Simulation summary

## Ca1 Se4 Y2 in P2/m
r2SCAN+rVV10 results
m$_{e}$* (DOS): 0.63 m_0
N$_{c}$ at 300 K: 1.3e+19 per cm³
CB1–CB2 separation: 1.43 eV
hole effective mass m$_{p}$*: 0.99 m_0
valence-band density-of-states effective mass: 1.1 m_0
VB effective density of states at 300 K: 3.1e+19 per cm³

## YAg2CuF8 in P-1
r²SCAN results
total magnetic moment per atom: 0.0 Bohr magnetons per atom

## Cd1 Ho1 in Pm$\bar{3}$m
r²SCAN results
incompressibility: 64 GPa

## Ba1 Cu1 Sr1 Te3 in Cmcm
r2SCAN+rVV10 results
Drude plasma energy ħΩ_p: 1.71 eV
√⟨v_F²⟩: 2.72 ×10⁵ m/s
product of resistivity and mean free path: 46.7 ×10⁻¹⁶ Ω m²
min. plasma freq.: 0.93 eV
maximum Drude plasma frequency: 2.42 eV
resistivity–mean free path product along the best axis: 24.5 ×10⁻¹⁶ Ω m²

## Ru1 Sn4 in I4/mmm
r²SCAN results
Drude plasma energy ħΩ_p: 4.74 eV
√⟨v_F²⟩: 6.94 ×10⁵ m/s
product of resistivity and mean free path: 16.0 ×10⁻¹⁶ Ω m²
min. plasma freq.: 3.84 eV
maximum Drude plasma frequency: 5.14 eV
resistivity–mean free path product along the best axis: 13.4 ×10⁻¹⁶ Ω m²

## Tl2AgFeF6 in R-3
r2SCAN+U results
valence-band separation E$_{v1}$ − E$_{v2}$ within the VBM spin channel: 0.19 eV

## HfNiAl in P-62m
r²SCAN results
CIE L*: 80
CIELAB a*: -1
b*: 2
chroma C*: 2

## CrTiO4 in P21/c
r2SCAN+U results
elastic modulus c$_{46}$: -52.1 GPa